Pd<sub>4</sub>CuSn intermetallic (space group No. 12) by r²SCAN => free-carrier plasma frequency 6.05 eV, rms band velocity at the Fermi level 7.44 ×10⁵ m/s, resistivity–mean free path product (ρλ) 10.4 ×10⁻¹⁶ Ω m², lowest Drude plasma frequency 5.61 eV, maximum Drude plasma frequency 6.31 eV, product of resistivity and electron mean free path along the most favourable axis 9.69 ×10⁻¹⁶ Ω m²
iridium vanadium oxide IrVO<sub>5</sub> (space group No. 15) by r²SCAN => ρ × λ (worst axis) 876 ×10⁻¹⁶ Ω m²
barium cerium thorium nitride Ba<sub>2</sub>CeThN<sub>4</sub> (space group No. 10) by r²SCAN => mean Bader charge on barium atoms 1.34 e, mean Bader charge on cerium atoms 2.00 e, mean Bader charge on thorium atoms 2.35 e, mean Bader charge on nitrogen atoms -1.76 e
Li2CoCr2O6 (space group C2/m) by r2SCAN+U => Co-3d N(E<sub>F</sub>) per eV per Co atom 0.17, Cr-3d N(E<sub>F</sub>) per eV per Cr atom 0.64, O-2p N(E<sub>F</sub>) per eV per O atom 0.14
FeAl(BO3)2 (space group R-3) by r2SCAN+U => elastic tensor component C<sub>15</sub> -9.1 GPa
HfCu2Zn2 (space group Pmmn) by r²SCAN => spectral position of the reflectivity minimum 440 nm, reflectivity at the dip wavelength 43 %
strontium tungsten nitride SrWN<sub>3</sub> (space group No. 1) by r²SCAN => B/G ratio 1.89, longitudinal sound velocity 5.18 km/s, shear-wave speed c<sub>s</sub> 2.88 km/s, mean sound velocity v<sub>m</sub> 3.21 km/s, Debye temp. 393 K, minimum lattice thermal conductivity κ<sub>min</sub> 1.0 W m⁻¹ K⁻¹
Mg4Ir2InSn (space group P-6m2) by r²SCAN => DOS(E<sub>F</sub>) (with SOC) 0.57 per eV per atom
zirconium ruthenium antimonide Zr<sub>6</sub>RuSb<sub>2</sub> (space group No. 189) by r²SCAN => shortest Zr–Ru bond length 2.66 Å, shortest Zr–Sb bond length 3.01 Å
Ca2Mg3Zn3Ge3 (space group P-62m) by r²SCAN => Mg quadrupolar coupling magnitude 6.21 MHz, Mg NQR frequency ν<sub>NQR</sub> (highest line) 1.86 MHz, main component V<sub>zz</sub> of the EFG tensor at Zn 2.95 ×10²¹ V/m², EFG asymmetry parameter η at the Zn site 0.29, Zn quadrupolar coupling magnitude 8.70 MHz, Zn NQR frequency ν<sub>NQR</sub> (highest line) 2.57 MHz
K<sub>3</sub>HBr<sub>2</sub> (space group No. 164) by r2SCAN+rVV10 => average volume of potassium atoms by Bader partitioning 22.9 Å^3, average volume of hydrogen atoms by Bader partitioning 25.1 Å^3, average volume of bromine atoms by Bader partitioning 46.0 Å^3
CaRh<sub>2</sub>Zn<sub>9</sub> intermetallic (space group No. 141) by r²SCAN => absorption cross section per unit volume of a small sphere in water from 400 to 700 nm 18 μm²/μm³, absorption cross section per unit volume of a small sphere in water from 700 to 1350 nm 4.0 μm²/μm³